Formula; Space group; Case; Theory; Result
BeLu₂SiO₆; P2₁/c; -; r²SCAN; enthalpy of formation -3.28 eV atom⁻¹
B2AsP; I-42d; -; r²SCAN; "mass per unit volume 4.19 g/cm^3; signed distance to the hull of all other phases (positive above) 17 meV atom⁻¹; cohesive energy 4.95 eV atom⁻¹"
CoGeSe (100); P2₁/c; without spin polarization; r2SCAN+rVV10; valence band maximum below the vacuum level 5.22 eV
PbZrO4; P2/c; -; r2SCANh; magnetization M 0.00 μB per atom
CuPN₂; I-42d; -; DD-r2SCANH with spin-orbit coupling; calculated bandgap 3.53 eV
VPdKO₄; P4/n; -; r2SCAN+rVV10; enthalpy of formation -1.87 eV atom⁻¹
SnPbSe₂; P4mm; -; vdW-DF3-opt2; enthalpy of formation -0.51 eV atom⁻¹
MoTi₁₅AuY₁₅O₅₆; R-3m; -; r²SCAN; enthalpy of formation -3.50 eV atom⁻¹
NpHO; R-3m; -; HSE; calculated lowest direct bandgap 1.92 eV
ThOs2SiC; Cmcm; -; SCAN; "mass per unit volume 13.81 g/cm^3; N(EF) 0.33 per eV per atom"
WBe₃N₄; P-43m; -; r2SCAN+rVV10; calculated lowest direct bandgap 3.60 eV
CuBa₂P₂ (20-1); C2/m; -; r2SCAN+rVV10; surface energy per unit area 0.54 J m⁻²
barium iron tantalate (Ba₂FeTaO₆); Fm-3m; -; r2SCAN+U; magnetization M 0.00 μB per atom
HfPdF₈; C2/m; -; HSE; "calculated lowest direct bandgap 2.92 eV; calculated band-gap energy (incl. SOC) 2.75 eV"
AlCu₂O₂; P-3m1; -; r²SCAN; magnetization M 0.00 μB per atom
FeSi₂₂O₄₈P; P1; -; r²SCAN; enthalpy of formation -2.92 eV atom⁻¹